B3LYP-D4/C-PCM run on the second intermediate in the aqueous cleavage of the Si-O bond of Si(CF3)(OH)2-OSiH3 (a cluster model of a low-k film or a silane's monolayer) by HF, 3 further explicit waters, etchant at 1 mol/L, associative path; at this point: adduct finished: distance between the central Si and the leaving O = 1.851 Å, Si–F bond distance (new bond) = 1.693 Å, bond angle between the newly attached and departing groups = 179 degrees